* melt-quenched amorphous InGaZnO4 (quench rate 270 K/ps), O atom (bonded to 2 Ga and 1 Zn; 2.41 Å from the defect) at interstitial H (charge +1; as a hydroxyl; nearest metals Ga at 2.6 Å, Zn at 2.7 Å, In at 2.7 Å, In at 3.0 Å and In at 3.0 Å): DFT (r2SCAN) (remark: not checked against measurements; a learned potential made the glass; includes a lasting rearrangement of the glass; without the cell's charged background, about 0.2 eV higher per unit of positive charge; with the core hole its sign may differ) ΔEB(O 1s, initial state) with respect to the pristine-film O average -0.10 eV, initial-state O 1s core-level binding energy shift relative to the same atom in the defect-free structure -0.16 eV